With r²SCAN+rVV10, we obtain for RbLuHf₂O₆ (Pmc2₁, no. 26) a mass density of 9.07 g cm⁻³, a formation energy with respect to competing phases of 45 meV/atom and a cohesive energy per atom of 7.11 eV atom⁻¹.
With r2SCAN, we obtain for KPtSbTe4 (P2/m) (no spin) a mass density of 5.86 g cm⁻³, a cohesive energy per atom of 3.02 eV atom⁻¹ and a DOS at the Fermi level of 0.11 per eV per atom.
Calculations on BaPo (P63/mmc) (no spin) with r2SCAN yield a mass density of 5.01 g cm⁻³ and a cohesive energy per atom of 3.83 eV atom⁻¹. Experimentally, BaPo (halite type, Fm-3m) has a density of 6.3 g/cm³.
Calculations on MgV2Ni3Sb3 (Imm2) with r2SCAN yield a mass density of 7.11 g cm⁻³, a formation energy with respect to competing phases of 24 meV/atom, a cohesive energy per atom of 3.95 eV atom⁻¹ and a DOS at the Fermi level of 0.48 per eV per atom.
With r²SCAN+D4, we obtain for PH₄F (P4/nmm, no. 129) a mass density of 1.85 g cm⁻³ and a formation energy with respect to competing phases of 104 meV/atom.
With r²SCAN+U, we obtain for Cs₃NiO₂(CO₃) (P1̄, no. 2) a mass density of 4.15 g cm⁻³ and a formation energy with respect to competing phases of 24 meV/atom.
With r2SCAN, we obtain for ScCuAl (Amm2, no. 38) a mass density of 4.63 g cm⁻³, a formation energy with respect to competing phases of 47 meV/atom, a cohesive energy per atom of 4.28 eV atom⁻¹ and a DOS at the Fermi level of 0.70 per eV per atom.
Calculations on AuInTe2 (I-42m) with r²SCAN+rVV10 yield a mass density of 7.05 g cm⁻³ and a cohesive energy per atom of 3.14 eV atom⁻¹.